Computed values

| crystal | symmetry | functional | remark | E_mix (ref. TaSe2 and TaS2, both P-3m1) [meV atom⁻¹] |
|---|---|---|---|---|
| ordered TaSe1.5S0.5 | P3m1 | SevenNet-l3i5 (machine-learned potential) | doubtful: it includes the strain energy of another functional's geometry | 2.104 |